First-principles data

| formula | case | functional | remark | NQCC C_Q for ¹⁷O [MHz] |
|---|---|---|---|---|
| amorphous InGaZnO4 (cooled at 3 K/ps) | O atom (bonded to 1 In and 3 Zn; 2.84 Å from the defect) at interstitial H (charge -1; as a hydroxyl; nearest metals Ga at 2.4 Å, Zn at 2.5 Å, Zn at 2.6 Å, In at 2.7 Å and In at 2.8 Å) | LAK on r2SCAN geometries | such values missed their lab check; a learned potential made the glass; metals trap two of the electrons, and in HSE06 such forms are almost never as stable as charge +1; includes a lasting rearrangement of the glass | 1.04 |